Calculated properties

[transition-state theory on r2SCAN+rVV10] low-cristobalite SiO₂(101) with 4.9 single silanol groups per square nanometre, reaction O-Y(C5H5)2* + O3 → O-Y(C5H5)(C5H5O3)* (oxidant's insertion; following O-H* + YCp3 → O-Y(C5H5)2* + CpH; the grafted Y is bonded to one O and one OH of the surface), in-plane supercell area 1.63 nm² (remark: not checked against measurements; one determinant describes ozone poorly): log10 of the number of barrier crossings per second per free site from the gas at 1 Torr, 300 °C = 4.3, log10 of the number of barrier crossings per second per free site from the gas at 1 Torr, 400 °C = 3.8, log10 of the rate constant in s⁻¹ from the adsorbed state at 100 °C = 9.7, log10 of the rate constant in s⁻¹ from the adsorbed state at 200 °C = 10.2, log10 of the rate constant in s⁻¹ from the adsorbed state at 300 °C = 10.5, log10 of the rate constant in s⁻¹ from the adsorbed state at 400 °C = 10.7